Computed values

wurtzite zinc(II) oxide, Na_Zn, 1 in every 18 substituted by HSE06 (remark: doubtful) -> net magnetic moment of the simulation cell (spin only) 0.250 μ_B, largest on-site spin moment 0.030 μ_B
monoclinic Ba₂NbN₃ (C2/c), V_Nb⁰, 24-atom supercell, referenced to the pure elements by r2SCAN+D3(BJ)-ATM (remark: doubtful: it includes the strain energy of another functional's geometry) -> defect formation energy 11.88 eV
tetragonal sodium aluminum hydride, V_H⁰, 60-site supercell by DD-RSH-CAM (remark: doubtful) -> calculated max. energy gap near E_F 3.309 eV
Cu3BiO4 (Pm-3n), S substituting for O, 1 in 16 by r2SCAN -> density of electronic states g(E) within roughly 0.4 eV on either side of the Fermi level 0.408 states/eV per atom
(100)-oriented tetragonal ScPd₇Ga₂ surface (I4/mmm), 4.0 Å thick layer by PET-OMAD-S (machine-learned potential) -> surface energy 1.58 J/m²
Ca6NiSb2 (P-62m), As substituting for Sb, 1 in 12 by r2SCAN -> density of electronic states g(E) within roughly 0.4 eV on either side of the Fermi level 0.548 states/eV per atom
tetragonal Hf₄ZrRh (P4/mmm) by rMS-RPBEl -> calculated band gap 0.00 eV
(100)-oriented tetragonal Rb₃NiO₂ surface (P4₂/mnm), 12.5 Å thick layer by r2SCAN -> average nearest-neighbor distance 2.202 Å, film thickness measured between the outermost atomic centers 10.09 Å, shortest interatomic distance d_min 1.706 Å